Simulation summary

1. InAlO₃ (R3c, rhombohedral), (112̄0) surface, 10.4 Å thick: PBE+D3 (remark: doubtful: it includes the strain energy of another functional's geometry) surface energy 1.5 J/m²
2. TiRh (R-3m), (11-20) surface, 7.3 Å film: PBEsol work function 3.9 eV